DFT results

| formula | space group | theory | result |
|---|---|---|---|
| ThOs2Ge2 | I4/mmm | r2SCAN | interband contribution to ε_2 at 3 eV 14; interband contribution to ε_2 at 5 eV 12 |
| Chevrel-phase YbMo6S8 | - | r2SCAN | Pugh's ratio B/G 2.38; longitudinal speed of sound 4.43 km s⁻¹; transverse speed of sound 2.30 km s⁻¹; Debye sound velocity v_D 2.57 km s⁻¹; Debye temperature θ_D 290 K; theoretical minimum κ_L 0.72 W/(m·K) |